Ca3In2P4 in Pnnm, Na interstitial defect (Na(i)) by a hydrogen-like model (on r2SCAN's band mass) (remark: a hydrogen-like estimate) -> donor ionization energy ΔED from the conduction band edge 0.01 eV, deepest defect energy level (above the VBM or below the CBM, whichever is closer) 0.01 eV
ordered In0.5Al0.5S in P6_3mc, Cd substitutional on In (Cd(In)) by r2SCAN+rVV10, against HSE06's band edges -> donor ionization energy ΔED from the conduction band edge 0.86 eV, dopant acceptor level above the VBM 1.13 eV, deepest defect energy level (above the VBM or below the CBM, whichever is closer) 0.86 eV
Sr2YNbO6 in P21/c, interstitial Cl by r2SCAN, against HSE06's band edges -> donor ionization energy ΔED from the conduction band edge 2.80 eV, defect acceptor level above the valence band edge 2.09 eV, deepest defect energy level (above the VBM or below the CBM, whichever is closer) 2.09 eV
NaRhS2 in R-3m, interstitial H by r2SCAN, against HSE06's band edges -> donor ionization energy ΔED from the conduction band edge 0.66 eV, defect acceptor level above the valence band edge 1.58 eV, deepest defect energy level (above the VBM or below the CBM, whichever is closer) 0.66 eV